Computed values

r2SCAN+rVV10 run on θ-TaN(0001), with a full layer of NH in the places of the next N, Mo(CO)6 adsorbed, 0.89 nm² cell (remark: not checked against measurements) finished: molecular adsorption energy (negative if bound) = -0.46 eV